| Formula | Symmetry | Theory | Distance to the next valence band [eV] |
|---|---|---|---|
| monoclinic potassium lanthanum samarium selenide K2LaSmSe4 | P2/m | r²SCAN+rVV10 | 0.00 |
| monoclinic C12H14AgN7O3 | C2/c | r²SCAN+rVV10 | 0.20 |
| trigonal silver niobium tungsten oxide AgNbWO6 | P-31c | r2SCAN | 0.14 |
| monoclinic barium yttrium silver oxide BaYAgO3 | P21/m | r2SCAN | 0.00 |
| monoclinic Na2TmSbSe4 | P2/m | r²SCAN+rVV10 | 0.93 |
| Bi3O4F | P2/c | r2SCAN | 0.45 |
| monoclinic strontium promethium silver sulfide SrPmAgS3 | P21/m | r2SCAN | 0.27 |
| tetragonal disilver selenide (Ag2Se) | P4/nmm | r²SCAN+rVV10 | 0.00 |
| triclinic C2H8ClN5O | P-1 | r²SCAN+rVV10 | 0.38 |
| monoclinic CsNCl | P21/c | r²SCAN+rVV10 | 0.00 |
| monoclinic K6HBr3Cl2 | C2/m | r²SCAN+rVV10 | 1.19 |
| orthorhombic potassium osmium nitride K3OsN3 | Cmcm | r2SCAN | 0.09 |